* gallium mononitride, ruthenium interstitial, charge 0: r²SCAN (remark: the ground state's spin is unsure) atoms-in-molecules (AIM) charge of one nitrogen atom 4.1 Å from the defect's center -1.61 e
* amorphous indium gallium zinc oxide with an atomic ratio of In:Ga:Zn = 4:1:1, O atom (bonded to 4 In; 3.70 Å from the defect) at an O vacancy (charge 0; the missing O was bonded to 4 In; nearest metals In at 1.9 Å, In at 2.2 Å, In at 2.3 Å, In at 2.7 Å and In at 3.9 Å): r²SCAN (remark: not checked against measurements; a learned potential made the glass; with the core hole its sign may differ) O 1s XPS binding energy shift (initial-state approximation) referenced to the mean of all O sites in the defect-free film 0.00 eV, ΔEB(O 1s, initial state) with respect to the same site in the defect-free cell -0.16 eV
* intermediate in the aqueous oxidation of the Si-C bond of Si(OH)F2-CH2SiH3 (a cluster model of SiC or SiCO) by H2O2, 3 further explicit waters, etchant at 1 mol/L, multistep oxidation; at this point: adduct: B3LYP-D4/C-PCM Si–C_LG distance (LG: leaving group) 1.863 Å
* α-aluminum(III) oxide, osmium dopant on an aluminum site, charge +1, spin 1, about C1 symmetry, nucleus: Al with 6 O at 1.83 to 2.00 Å, 2.87 Å from the atom with the most spin: HSE06 (remark: not fully relaxed) ²⁷Al quadrupolar coupling constant -2.70 MHz, asymmetry of the EFG tensor 0.40, spin density integrated over the atom's Voronoi cell 0.004 electrons, atomic s spin population ρs (PAW sphere) 0.002 electrons, spin-up minus spin-down p occupation in the atom's PAW sphere 0.001 electrons
* gaseous TaO(OH)(OtBu)2, name: bis(tert-butoxo)(hydroxo)oxotantalum: G0W0@ωB97X-D3(BJ)//ωB97X-D3(BJ) (remark: not checked against measurements) binding energy of occupied level 13 counted down from the HOMO, degenerate levels counted once 15.6 eV, binding energy of occupied level 14 counted down from the HOMO, degenerate levels counted once 16.1 eV, binding energy of occupied level 15 counted down from the HOMO, degenerate levels counted once 17.0 eV, binding energy of occupied level 16 counted down from the HOMO, degenerate levels counted once 18.6 eV, binding energy of occupied level 17 counted down from the HOMO, degenerate levels counted once 22.6 eV, binding energy of occupied level 18 counted down from the HOMO, degenerate levels counted once 24.9 eV
* aqueous-phase scission of the zirconium–oxygen bond in Zr(OH)3-OZr(OH)3 (a molecular model for ZrO2) by the OH⁻ ion, 4 further explicit waters, etchant at 1 mol/L, hydrolysis: ωB97M-V/SMD//B3LYP-D4 (remark: this method missed its lab check; the change with temperature is unreliable; the metal has fewer neighbors than in many solids, so may react far more easily than its film; the metal may hold too few waters; ωB97M-V's barriers on metals are below measured ones; forms with a further bridge, which can be much lower, were left out) Δ‡G at 80 °C (greatest increase from the reactants or any preceding local minimum) 46.1 kJ/mol, common logarithm of the transition-state theory (TST) rate per bond per second in 1 molar etchant at 80 °C 6.1
* short-circuited W(110)/Pca2_1-Hf0.5Zr0.5O2(001)/W(110) heterostructure, 8 cation planes thick, ordered alloy, bcc W strained to fit the film, abrupt single-domain model, polarization counted from cubic fluorite, with Y in place of all the outermost cations and 1/2 O removed for each outermost cation at its top interface, polarized toward the top interface: RPBE on r2SCAN+rVV10 geometries (remark: not checked against measurements) change in conduction band offset at the top electrode relative to the stoichiometric interface -0.89 eV
* hydroxylated monoclinic HfO2(-111) with terminal and bridging OH densities of 2.3 and 2.3 nm⁻² respectively, band of the C-C stretch of CH bonded to two C and Ru (the lower in wavenumber of 2 such; one mode per cell) at the reacting site after the step O-H* + RuCp2 → O-Ru(C5H5)* + CpH, 1.3 nm² cell: PBEsol (remark: not checked against measurements; the product may have lower forms; rough, from few k-points) integrated IR absorption intensity per cell, summed over both in-plane polarisations 0.9 km/mol
* indium zinc oxide (amorphous, 1 In per 1 Zn), O atom (bonded to 2 In and 2 Zn; 3.37 Å from the defect) at interstitial H (charge -1; as a hydroxyl; nearest metals Zn at 2.4 Å, Zn at 2.5 Å, Zn at 2.6 Å, Zn at 2.8 Å and In at 3.3 Å): r²SCAN (remark: such values missed their lab check; a learned potential made the glass; it may ionize in a larger cell; metals trap two of the electrons, and in HSE06 such forms are almost never as stable as charge +1) nuclear quadrupole coupling constant C_Q of ¹⁷O -1.00 MHz, asymmetry ηQ of the quadrupole coupling tensor 0.39
* bare Cu(111) surface, C atom (in C6H14N; bonded to H, N and 2 C; one of 2 alike) of the adsorbed product of the step SiH3(NiPr2) → SiH3* + NiPr2*, coverage 1.14 per nm²: r2SCAN ΔSCF on r2SCAN+rVV10 geometries (remark: not checked against measurements; the product may have lower forms) core-level C 1s binding-energy shift (relative to C bonded to H, N and 2 C in gaseous SiH3(NiPr2), after adding the adsorbate-free surface's work function) -1.44 eV, initial-state part of the C 1s shift (relative to C bonded to H, N and 2 C in gaseous SiH3(NiPr2), after adding the adsorbate-free surface's work function) 1.03 eV, final-state (screening) part of the C 1s shift (relative to C bonded to H, N and 2 C in gaseous SiH3(NiPr2), after adding the adsorbate-free surface's work function) -2.47 eV
* the reaction Si3H8* → SiH3SiHSiH3* + H* on Si-terminated C54-TiSi2(111) precovered with 5.9 I per nm², 1.36 nm² cell: harmonic transition-state theory on rev-vdW-DF2 (remark: this method missed its lab check on clean surfaces' barriers; the layer has a lower arrangement that the search missed) log10 γ (reaction probability per gas-phase collision with the surface, no blocking by the layer, 300 °C) -10.8
* BiRh(O2CCF3)4 in the solid state, molecular crystal, space group Pna21, 4 formula units per primitive cell: PBE0-D4//rev-vdW-DF2 (remark: the same calculation in rev-vdW-DF2 missed its lab check on differences between like compounds) sublimation energy excluding zero-point and thermal contributions 137.0 kJ/mol, molar enthalpy of sublimation at T = 298 K, taken as the electronic sublimation energy minus 2RT 132.1 kJ/mol, static sublimation energy (D4 dispersion term only) 138.7 kJ/mol